Calculated properties

Crystal  Space group  Case  Theory  Result
trigonal Nb$_5$WC$_3$  #156  Mo$_\text{W}$ center, substitution level 1/4  r2SCAN meta-GGA  energy of substitution -0.12 eV
monoclinic In$_2$GaAl$_3$N$_6$  #6  -  DD-PBE0  calculated largest eigenvalue gap in the neighborhood of the Fermi level 2.768 eV; calculated HOMO-LUMO gap 2.768 eV
tetragonal Ba$_3$Mg$_4$Zn$_4$  #121  neutral Mg$_\text{Zn}$ center, calculated in a cell of 33 atoms  r2SCAN meta-GGA  density of states within about 0.4 eV of the Fermi energy 0.753 states/eV per atom
FrK2NbO4  I-42m  (100) surface, 6.5 Å film  HISS  ionization energy 6.48 eV
monoclinic Ca$_3$Ni$_2$Sn$_4$  #12  Sb$_\text{Sn}$ center (9-fold site), substitution level 1/16  HSE06 hybrid DFT  density of states within about 0.4 eV of the Fermi energy 0.374 states/eV per atom
trigonal Pb$_2$SnSTe$_2$(11-20) surface  #156  11.0 Å slab  DFT-LDA  electron affinity (EA) 4.21 eV
rhombohedral Mg$_2$Ta$_2$Ir$_3$  #166  neutral V$_\text{Ir}$ center (14-fold site), relative to the pure elements, supercell of 28 atoms  SevenNet-0 (machine-learned potential)  defect formation energy 2.00 eV
tetragonal Mg$_3$La$_4$Ge(110) surface  #123  8.3 Å slab  r²SCAN+SOC  density of states within about 0.2 eV of the Fermi energy 0.913 states/eV per atom